Simulation summary

When ScMgCu10 (Pmmm) is calculated with r2SCAN, the ω_p is 5.72 eV, the r.m.s. Fermi speed is 6.47 ×10⁵ m/s, the product of electrical resistivity ρ and carrier mean free path λ is 10.3 ×10⁻¹⁶ Ω m², the minimum plasma frequency is 4.73 eV, the highest plasma frequency ω_p in any direction is 6.76 eV and the electrical resistivity times electron mean free path (ρ·λ) for transport along the best axis is 7.86 ×10⁻¹⁶ Ω m².

We ran r²SCAN+rVV10 on Ga(NO2)(NO3)4 (No. 5) and found that its conduction-band density-of-states effective mass is 23 mₑ, its effective density of states for electrons at T = 300 K is 2.7e+21 cm⁻³, its ΔE to next CB is 0.05 eV, its density of states effective mass of holes is 27 mₑ, its effective DOS N_v (T = 300 K) is 3.5e+21 cm⁻³ and its energy spacing of the two uppermost valence bands is 0.01 eV.

We ran r²SCAN+rVV10 on GaAlSe2 (No. 15) and found that its calculated bandgap energy is 1.56 eV.

We ran r2SCAN on TiFeRuGa (I-4m2) and found that its largest sphere-integrated spin magnetic moment is 1.91 Bohr magnetons.

We ran r2SCAN on cubic Laves phase ScAl2 and found that its shear modulus G is 79.0 GPa, its modulus of elasticity is 186 GPa, its Poisson's ratio (μ) is 0.17, its crystallographic density D_x is 3.05 g/cc, its B is 95.2 GPa and its Ranganathan–Ostoja-Starzewski anisotropy index is 0.02. Experimentally, ScAl2 (Fd-3m) has a density of 3.017 g/cm³ (X-ray density).

When alpha-PdBi2 (No. 12) is calculated with r2SCAN, the ρλ product along the least favorable axis is 24.0 ×10⁻¹⁶ Ω m².

We ran r²SCAN+rVV10 on LaBi2 (No. 63) and found that its density of states at the Fermi level with spin-orbit coupling is 0.43 per eV per atom.

We ran r2SCAN on Ta6W5Mo (Immm) and found that its 44 component of the elastic stiffness tensor in Voigt notation is 63.2 GPa, its 55 component of the elastic stiffness tensor in Voigt notation is 91.5 GPa and its 66 component of the elastic stiffness tensor in Voigt notation is 62.9 GPa.

We ran r²SCAN+rVV10 on (CH3NH3)2AgRuCl6 (No. 2) and found that its ΔE_f is -0.57 eV per atom.

When HfTaSe4 (C2/m) is calculated with r²SCAN+rVV10, the ρλ product along the least favorable axis is 220 ×10⁻¹⁶ Ω m².

We ran r2SCAN on Co2NiPd6 (No. 12) and found that its principal component of the electric field gradient at the cobalt site is 3.60 ×10²¹ V/m², its asymmetry parameter of the electric field gradient at Co is 0.24, its size of the Co NMR quadrupolar coupling C_Q is 36.6 MHz, its frequency of the uppermost Co NQR line is 7.79 MHz, its principal component of the electric field gradient at the nickel site is 2.90 ×10²¹ V/m² and its asymmetry parameter of the electric field gradient at Ni is 0.87.

When BaLuHO2 (No. 154) is calculated with r²SCAN shifted to the HSE06 gap, the index of refraction at 589 nm for light polarized perpendicular to the c-axis is 2.00 and the index of refraction for c-polarized light (589 nm) is 2.06.

We ran r2SCAN on MgOsF6 (R-3) and found that its E_above_hull is 0.0 meV per atom, its cohesive energy E_c is 4.49 eV per atom, its crystallographic density D_x is 5.35 g/cc and its ΔE_f with SOC is -2.616 eV per atom.

We ran r2SCAN on NiRhSi (P4/nmm) and found that its Ni 3d electron count per atom (filled states) is 8.9, its E_F-referenced center of mass of the occupied Ni 3d partial DOS is -2.16 eV, its Rh 4d electron count per atom (filled states) is 8.5, its E_F-referenced center of mass of the occupied Rh 4d partial DOS is -2.58 eV, its Si 3p electron count per atom (filled states) is 2.8 and its E_F-referenced center of mass of the occupied Si 3p partial DOS is -4.51 eV.

When SmIrIn (No. 189) is calculated with r2SCAN, the mean atoms-in-molecules (AIM) charge on Sm is 1.54 e, the mean atoms-in-molecules (AIM) charge on Ir is -1.72 e and the mean atoms-in-molecules (AIM) charge on In is 0.19 e.

We ran r2SCAN on Cs3K3MgF8 (R-3m) and found that its E_above_hull is 64 meV per atom, its cohesive energy E_c is 3.94 eV per atom and its crystallographic density D_x is 3.47 g/cc.